Ti2Co2Al (1 0 0) surface [P4/mbm, tetragonal], 13.5-Å-thick slab | LDA | density of states N(E) averaged over approximately E_F ± 0.2 eV: 0.714 states/eV per atom
Pb2CuO2F2 [Fmmm, orthorhombic] | PBEsol | atomic volume: 14.9 Å3/atom
ScAuIn (11-20) surface [P-6m2, hexagonal], 4.7-Å-thick slab | HSE06 | calculated E_g: 0.00 eV
ordered Hf0.8Zr0.2S0.2Se1.8 [Cm, monoclinic] | r2SCAN+D3(BJ) | volumetric mass density: 6.874 g/cm³ | average nearest-neighbour interatomic distance: 2.636 Å | length of lattice vector a: 32.37 Å | lattice constant b: 3.743 Å | cell parameter along the c axis: 6.172 Å | ∠(a, c) of the conventional cell: 90.13 °
ordered ZnSe0.5Te0.5 [P3m1, trigonal], Sb substitutional on Te (Sb_Te) (site 3 of 4), 1 in every 12 substituted | r2SCAN | ΔE_sub: 1.53 eV
MgRuGa (1 1 0) surface [I4mm, tetragonal], 11.2-Å-thick slab | r2SCAN | work function: 4.21 eV
Co6Cu (0 0 1) surface [C2/m, monoclinic], 7.3-Å-thick slab | r2SCAN | calculated E_g: 0.00 eV
Fe2NiZnN [P4/mmm, tetragonal] | SevenNet-0 (machine-learned potential) | Voigt–Reuss–Hill shear modulus: 34.83 GPa | VRH Young's modulus: 97.85 GPa | single-crystal elastic constant C11: 296.0 GPa | single-crystal elastic constant C12: 124.2 GPa | single-crystal elastic constant C13: 143.2 GPa | single-crystal elastic constant C33: 176.9 GPa